At the r2SCAN meta-GGA level, Y5W2O12 in C2/m shows an energy of formation of -3.37 eV/atom.

At the r²SCANh level, Cu2HgSnSeS3 in Cm shows an energy of formation of -0.41 eV/atom.

According to r²SCAN+rVV10, SrEu7Er8Te16 in R-3m has a bulk modulus of 55 GPa.

At the r2SCAN meta-GGA level, L10 PdAg shows a volume of 16.0 Å³/atom.

According to r²SCAN+rVV10, the (130) ThTaB4 surface in Cmmm has a work function of 4.09 eV.

At the r2SCAN meta-GGA level, Li3GdS3 in P-31m shows an energy of formation of -1.80 eV/atom.

At the r2SCAN meta-GGA level, Y15WAu16 in Fm-3m (spin-restricted) shows an energy of formation of -0.77 eV/atom.

At the r²SCAN, from the Fermi surface level, HfTi2Al4 in I4/mmm shows a mean plasma frequency of 3.24 eV.

According to r²SCAN+rVV10, YInSe3 in Cmc21 has a density of 5.01 g/cm³, an energy above competing phases of 25 meV/atom and a cohesive energy of 4.43 eV/atom.

At the r2SCAN meta-GGA level, the (-111) surface of KSr2Si4O10F in P-1 shows a surface energy of 1.04 J/m2.

At the r2SCAN meta-GGA level, the dilute limit of Ba doping in Zr5BN4 in I4/m shows a heat of solution of Ba on Zr's site of 5.46 eV, a heat of solution of Ba on Zr's site at saturation of 5.46 eV and a change of volume by one atom of Ba on Zr's site of 15.5 Å³.

According to r²SCAN+rVV10, LiCaBi in Pnma has a density of 5.53 g/cm³, an energy above competing phases of -85 meV/atom and a cohesive energy of 3.10 eV/atom.

According to r2SCAN meta-GGA, the (112) ordered Hf0.75Zr0.25O2 surface in I-42m has a surface energy of 1.35 J/m2.

According to HSE06 hybrid DFT, Pb2LuTaO6 in I4/m has a net moment of 0.00 μB/atom.

At the r2SCAN meta-GGA level, Be15NiO16 in P1 shows a volume of 7.1 Å³/atom.

According to r2SCAN meta-GGA, the (100) Rb2CaF4 surface in I4/mmm has a surface energy of 0.35 J/m2.

According to r2SCAN meta-GGA, the (001) surface of Ca2Ni2Cu in Immm (no spin) has a surface energy of 0.78 J/m2.

According to HSE06 hybrid DFT, NbV3O8 in Cmmm (remark: the magnetic order is undecided) has a net moment of 0.33 μB/atom.

At the r2SCAN meta-GGA level, the (11-20) Ba3In2WO9 surface in P-3m1 shows a surface energy of 1.16 J/m2.

At the r²SCAN+rVV10 level, BiGaSe3 in Ama2 shows a volume of 29.0 Å³/atom.

At the r²SCAN+rVV10 level, InSI in Pmmn shows a volume of 30.8 Å³/atom.

At the r2SCAN meta-GGA level, the (010) surface of K2NaInP2 in Ibam shows an ionization energy of 2.23 eV.

At the r²SCAN+rVV10 level, CrCd12As23 in P1 shows a volume of 24.8 Å³/atom.

In experiments on Sr2BN2I (monoclinic), the density is 3.936 g/cm³ (calculated from X-ray cell). At the r2SCAN meta-GGA level, Sr2BN2I in P21/m shows a density of 3.91 g/cm³, an energy above competing phases of -17 meV/atom and a cohesive energy of 4.93 eV/atom.